GGA-PBEsol run on hexagonal Al2 Hf1 (space group P6/mmm) finished: elastic tensor component C13 = 76.00 GPa, elastic tensor component C33 = 195.2 GPa, elastic tensor component C44 = 85.77 GPa, ν_VRH = 0.258, longitudinal sound velocity v_l (polycrystalline) = 5.279 km/s, isotropic aggregate V_S = 3.014 km/s
GGA-PBEsol run on trigonal As2 Be2 K1 Li1 (space group P-3m1) finished: elastic tensor component C13 = 23.75 GPa, elastic tensor component C33 = 21.32 GPa, elastic tensor component C44 = 23.83 GPa, ν_VRH = 0.186, longitudinal sound velocity v_l (polycrystalline) = 4.854 km/s, isotropic aggregate V_S = 3.014 km/s
GGA-PBEsol run on tetragonal As2 Cu1 Sc3 Te2 (space group P-4m2) finished: elastic tensor component C13 = 52.09 GPa, elastic tensor component C33 = 59.92 GPa, elastic tensor component C44 = 5.78 GPa, ν_VRH = 0.444, longitudinal sound velocity v_l (polycrystalline) = 3.818 km/s, isotropic aggregate V_S = 1.210 km/s
GGA-PBEsol run on tetragonal Al2 Cu1 K1 Se4 (space group I-4) finished: elastic tensor component C13 = 40.61 GPa, elastic tensor component C33 = 32.07 GPa, elastic tensor component C44 = 10.37 GPa, ν_VRH = 0.423, longitudinal sound velocity v_l (polycrystalline) = 3.431 km/s, isotropic aggregate V_S = 1.250 km/s